Q: What does r²SCAN give for Pb at the Σ9 symmetric tilt grain boundary with [1-10] tilt axis and (221) habit plane in fcc Al (replacing aluminum 0.6 Å from the grain-boundary plane, one solute atom for every 0.96 nm²) (remark: this method missed its lab check)?
A: The segregation energy from a substitutional site in bulk Al (negative if bound) is -0.66 eV.